{"compound": "Mn2Pt3(CN)6", "space_group": "R-3", "method": "DFT (PBEsol)", "largest atomic magnetic moment [μB]": 3.79, "magnetization [T]": 0.00, "abs((N_↑ − N_↓)/(N_↑ + N_↓)) at EF [%]": 0.0, "ferromagnetic stabilization energy relative to the lowest competing magnetic order [meV per magnetic atom]": -116}
{"compound": "orthorhombic Cs2CrO3", "space_group": "Cmce", "method": "r2SCAN+U", "largest atomic magnetic moment [μB]": 1.41, "magnetization [T]": 0.00, "ferromagnetic stabilization energy relative to the lowest competing magnetic order [meV per magnetic atom]": -45}